{"compound": "bare TiN(100)", "system": "reaction Zr(NMe2)4 → C8H23N4Zr* + H* (by C-H scission, on the surface's metal atoms; Zr(NMe2)4 = tetrakis(dimethylamido)zirconium) at a full inhibitor layer of acetic acid (bound by AcOH → C2H3O2* + ½ H2; 5.6 per nm²), 1.78 nm² cell", "method": "r²SCAN+rVV10", "remark": "not checked against measurements; from a constrained structure, not a true saddle; its electronic state is in doubt", "activation barrier (from the adsorbed state) [eV]": 3.06}
{"compound": "methylated amorphous SiO2 (a model of SiOCH), with 2.8 Si-CH3 and 1.4 OH per nm²", "system": "reaction OH* + PhPO3H2 → C6H6O3P* + H2O (PhPO3H2 = phenylphosphonic acid), 1.45 nm² cell", "method": "rev-vdW-DF2//r²SCAN+rVV10", "remark": "r2SCAN+rVV10 missed its lab check on barriers; one patch of a glass that a learned potential made; the slab may have a lower form", "activation barrier (from the adsorbed state) [eV]": 1.88, "transition-state energy (relative to the separated reactants) [eV]": 0.56}
{"compound": "unpassivated, adsorbate-free Si(001) surface, 2×1", "system": "reaction C2H4(g) → C2H4* (addition to dangling bonds; one C atom bonds to each site) at neighbouring atoms of two dimers in one row (bare Si and bare Si), 2.36 nm² surface cell", "method": "r²SCAN+rVV10", "remark": "this method missed its lab check on barriers; a state with two lone dangling bonds may have a lower, spin-polarized form", "activation barrier (from the adsorbed state) [eV]": 0.19, "transition-state energy (relative to the separated reactants) [eV]": -0.66, "reverse barrier [eV]": 1.62}
{"compound": "a-WO3 with 4.1 OH/nm² (W native oxide model)", "system": "reaction O-H* + Ru(cymene)(chd) → O-Ru(chd)(cymene·H)* (Ru(cymene)(chd) = (1,3-cyclohexadiene)(p-cymene)ruthenium), 1.46 nm² supercell", "method": "r²SCAN+rVV10", "remark": "this method missed its lab check on barriers; a lower path may exist; an electron probably moves on adsorption; one patch of a glass that a learned potential made; the adsorbed molecule is an ion", "activation barrier (from the adsorbed state) [eV]": 2.00}
{"compound": "(2×1) Si0.5Ge0.5(100) with one chlorine atom chemisorbed on each atom of the surface dimers", "system": "etch step (*Ge)(*Si)GeCl2 + HCl(g) → (*Si)GeCl3 + *GeH (HCl breaking the Ge-Ge back bond; once the site has reacted with 1 Cl2), at the Ge that starts bonded to Cl at 2.18, Cl at 2.27, Si at 2.44 and Ge at 2.52 Å, whose 2.52 Å bond breaks, 1.22 nm² cell", "method": "r²SCAN+rVV10", "remark": "this method missed its lab check on barriers; includes the strain of a crowded layer; one random arrangement of the alloy", "activation barrier (from the adsorbed state) [eV]": 1.49, "transition-state energy (relative to the separated reactants) [eV]": 1.32, "reverse barrier [eV]": 1.69, "overall barrier (largest rise from any state to a later one) [eV]": 1.49}
{"compound": "wurtzite CoO(0001) with 5.7 bridging OH per nm² (a model of native cobalt oxide)", "system": "reaction C5H7O2* + H2 → Hacac + H* at a full inhibitor layer of acetylacetone (enol) (bound by Hacac + OH* → C5H7O2* + H2O; 2.8 per nm²), 1.40 nm² supercell", "method": "rev-vdW-DF2//r²SCAN+rVV10", "remark": "r2SCAN+rVV10 missed its lab check on layers' densities and losses; a higher saddle may lie on the way; this method nearly closes the oxide's gap", "activation barrier (from the adsorbed state) [eV]": 1.19, "transition-state energy (relative to the separated reactants) [eV]": 1.09}
{"compound": "H-precovered 4H-SiC(000-1) surface with bilayer steps, bare only where the reaction needs open sites", "system": "reaction CH3* + H* → CH2* + H2(g) (elimination from an adsorbed fragment; the group's H leaves with the other site's H, and its C atom bonds to that site) at an atom of a step's edge and a top atom bonded to it (Si-CH3 and C-H), 2.62 nm² surface cell", "method": "RPBE//r²SCAN+rVV10", "remark": "not checked against measurements", "activation barrier [eV]": 4.40, "reverse barrier (from the adsorbed products) [eV]": 1.46}
{"compound": "a-Si3N4 with an areal density of 4.3 per nm² for NH2 and 4.3 per nm² for NH", "system": "reaction N-H* + Mo(NtBu)2(NMe2)2 → N-Mo(NtBu)2(NMe2)* + HNMe2 (Mo(NtBu)2(NMe2)2 = bis(tert-butylimido)bis(dimethylamido)molybdenum) at a full inhibitor layer of butanal (bound by butanal → C4H8O*; 0.9 per nm²), 1.16 nm² supercell", "method": "HSE06-D3(BJ)//r²SCAN+rVV10", "remark": "not checked against measurements; crowded by its periodic images; its edge-sharing tetrahedra may be unusually reactive; one patch of a glass that a learned potential made; the slab has a lower form", "activation barrier (from the adsorbed state) [eV]": 0.85}